Compound; Case; Method; Remark; Result
second transition state for Sc–N bond cleavage in Sc(OH)2(H2O)-NHSc(OH)2(H2O) (ScN cluster model) by H3PO4 in aqueous solution; "3 further explicit waters, etchant at 1 mol/L, a path on which the metal first binds the new group; at this point: Sc-O forms"; B3LYP-D4/C-PCM; -; "Sc-N bond distance (bond to the leaving group) 2.202 Å; imaginary-mode frequency ν_i (magnitude) 106 cm^-1; scandium–oxygen separation along the forming bond 3.024 Å; entering group–reaction centre–leaving group angle 94 °"
amorphous InZnO_x (In/Zn = 1/3); In atom (bonded to 4 O at 2.07 to 2.09 Å), undefected host, quenched structure no. 1; LAK on r2SCAN geometries; "such values missed their lab check, which had only other elements; a learned potential made the glass; the sign means little, as η is near 1"; ¹¹⁵In quadrupolar coupling constant C_Q 139 MHz